formula; space group; system; method; distance from the Pb atom to its nearest neighbour, N (charge -2) [Å]; displacement of the Pb atom from the lattice site (charge -2) [Å]; distance from the Pb atom to its nearest neighbour, N (charge -3) [Å]; displacement of the Pb atom from the lattice site (charge -3) [Å]
Al7N8Sc; No. 8; Pb_Al center, alloy with ordered site occupancy, 2a crystallographic site with 4 adjacent nitrogen atoms, 1.91 Å away on average; DD-RSH-CAM; 2.42; 0.25; 2.48; 0.39